{"compound": "MgCdZnHgTe4", "space_group": "Pmm2", "method": "mBJ", "CBM effective mass [mₑ]": 0.15}
{"compound": "GaAl4SbAs4", "space_group": "Imm2", "method": "PBEsol", "CBM effective mass [mₑ]": 0.33}